When α-gallium is calculated with GGA-PBEsol, the density of states within about 0.2 eV of the Fermi level is 0.219 states/eV per atom, the mean Fermi velocity is 7.929 10⁵ m/s, the Drude plasma energy (mean over directions) is 6.302 eV and the resistivity times mean free path, ρλ (mean over directions) is 15.21 10⁻¹⁶ Ω m².
When half-Heusler magnesium silver antimonide is calculated with GGA-PBEsol, the density of states within about 0.2 eV of the Fermi level is 0.162 states/eV per atom and the mean Fermi velocity is 7.129 10⁵ m/s.